Calculated properties

orthorhombic Al2As2Ga2PSb (#42) | DFT (LDA) | volume: 23.3 A^3/atom
trigonal Mg2S3Sr (#164) | MS0 | volume: 20.7 A^3/atom
orthorhombic Rh2TiW3 (#42) | PET-MAD-S 1.6 (machine-learned potential) | volume: 15.8 A^3/atom
MgTi4InN2 (P-6m2) | DFT-PBEsol | volume: 14.2 A^3/atom